Calculated properties

PBE gives cubic Mg₂Si ([001] axis strained uniaxially by -1.5%) (remark: doubtful: the gap is so narrow that the bands may be crossed or inverted) a calculated direct gap Eg,dir of 1.833 eV. When unstrained Mg2Si (fluorite, Fm-3m) is measured, the smallest direct gap is 2.1 eV (Γ15 to Γ1 transition, from optical spectra).
SCAN gives OZn (#216) a calculated direct gap Eg,dir of 1.082 eV. In the lab, it shows a band gap of 3.27 eV (zinc blende).
GW (G0W0 from PBEsol) predicts that B1 BaSe has a calculated direct gap Eg,dir of 3.297 eV. Measurements on it find a smallest direct gap of 3.66 eV (NaCl structure, 2 K, at X).
HSE06@PBE predicts that spinel Mg₂O₄Si has a calculated direct gap Eg,dir of 6.956 eV. In experiments on Mg2O4Si (forsterite, Pnma), the band gap is 7.8 eV.